First-principles data

Formula; Case; Method; Remark; ¹⁷O NMR quadrupolar coupling parameter C_Q [MHz]
amorphous InGaZnO4; "O atom (bonded to 2 In and 1 Ga; 2.86 Å from the defect) at an O vacancy (charge +2; the missing O was bonded to 2 In and 1 Ga; nearest metals Ga at 2.1 Å, In at 2.5 Å, In at 2.5 Å, Ga at 2.6 Å and Ga at 3.3 Å)"; HSE06 on r²SCAN geometries; "such values missed their lab check; a learned potential made the glass"; 5.31